- beryllium solute at the Σ3[1-10](111) symmetrical tilt grain boundary in body-centered cubic molybdenum, A = 0.69 nm² per solute: r2SCAN meta-GGA (remark: only its sign was checked against measurements) Rice-Wang change in the work of separation per solute atom (negative if embrittling) (solute at its most stable site on either fracture surface) 0.37 eV, change in the work of separation per area (solute at its most stable site on either fracture surface) 0.09 J/m²